Simulation summary

r2SCAN+rVV10 gives the tin monoxide (010) surface [Pmn2<sub>1</sub>] (terminated by Sn over O) a perpendicular relaxation of the outermost tin atoms away from the slab's central plane of 0.02 Å.
r2SCAN with HSE06 band edges predicts that a Si monovacancy in Al<sub>2</sub>Ru<sub>3</sub>Si<sub>3</sub> [P-1] (Wyckoff position 2i (0.27, 0.03, 0.52), at the chemical potential limit that most favours the defect) has a ΔH<sub>f</sub> (E<sub>F</sub> = E<sub>VBM</sub> + E<sub>g</sub>/2) of 0.62 eV.
r2SCAN with HSE06 band edges gives Cu on Zn's site in 4H-ZnS [P63mc] (site 2b at 1/3 2/3 0.25) (remark: further charges may be stable) an unpaired electron count at charge 0 of 1 and an unpaired electron count at charge -1 of 0.00.
r2SCAN with HSE06 band edges predicts that Bi<sub>2</sub>PdRuHf<sub>2</sub> [I-42d] has a p-type pinning level above the valence band edge of 0.44 eV and an n-type doping limit below the CBM of -0.26 eV.
HSE06 predicts that the nickel ultraphosphate (100) surface [P2<sub>1</sub>/c] (terminated by O over P, from the bulk band edges) has a CBM depth below vacuum of 3.42 eV.
r2SCAN gives the TiCu<sub>4</sub>Te<sub>4</sub> (112) surface [I-42m] (terminated by Ti over 4 Te and, on the other side, terminated by Cu over 2 Cu, Cu and 4 Te) an average surface formation energy of 0.43 J/m^2, a surface LUMO depth below the bulk conduction band minimum of 0.55 eV and a half the trace of the mean surface stress tensor (tensile positive) of 0.0 N/m.
HSE06 predicts that the SnAg<sub>2</sub>Te<sub>2</sub>Se (100) surface [Cmc2<sub>1</sub>] (terminated by Te over Ag, from the bulk band edges) has a valence band maximum below the vacuum level of 5.29 eV.
r2SCAN with HSE06 band edges predicts that N on the O site in tantalum pentoxide [Cm] (Wyckoff position 2a (0.32, 0, 0.16)) (remark: further charges may be stable) has a transition level (3+/+) above E<sub>v</sub> of 1.80 eV, a transition level (3+/+) below E<sub>c</sub> of 2.83 eV, a transition level (+/-) above E<sub>v</sub> of 2.01 eV and a transition level (+/-) below E<sub>c</sub> of 2.63 eV.
DD-RSH-CAM gives H at an interstitial site in Bi<sub>2</sub>CaBa<sub>2</sub> [Cmc2<sub>1</sub>] a transition level (+/-) above E<sub>v</sub> of 0.57 eV and a transition level (+/-) below E<sub>c</sub> of 0.90 eV.
r2SCAN+rVV10 gives CrNaP<sub>2</sub>Se<sub>6</sub> [C2] an atomic volume of 23.9 A^3/atom.
PBE0 predicts that a defect pair of Sc on the Hf site and Sr on the Hf site in m-hafnium oxide has a metastable triple acceptor level (2-/3-) above E<sub>v</sub> of 2.05 eV.
r2SCAN+rVV10 predicts that a neutral Se vacancy in Cd8Te7Se [F-43m] (Se-rich) has a defect formation energy without geometry optimisation of 3.92 eV and a net moment change of 0.0 μ_B.
r2SCAN+rVV10 predicts that the (011) surface of AsTeS3 [P21/c] (ending in S over Te, from the bulk band edges) has a valence band maximum below the vacuum level of 5.17 eV.
r2SCAN predicts that the (101) surface plane of SmCu2Ge2 [I4/mmm, #139] (half a layer of Sm termination above Cu) has a perpendicular relaxation of the outermost samarium atoms away from the slab's central plane of -0.33 Å.
r2SCAN with HSE06 band edges gives Si on the Al site in aluminum tetraoxycarbide [Cmc2<sub>1</sub>] (8b site (0.23, 0.34, 0.79)) an unpaired electron count at charge +1 of 0.00, an unpaired electron count at charge 0 of 1 and an unpaired electron count at charge -1 of 0.00.
r2SCAN with HSE06 band edges gives a N monovacancy in WYN<sub>3</sub> [P2<sub>1</sub>/m] (on the 2e position, fractional coordinates 0.56, 0.25, 0.66) (remark: further charges may be stable) an emission linewidth at 300 K for hole capture by the +2 charge state of 0.54 eV.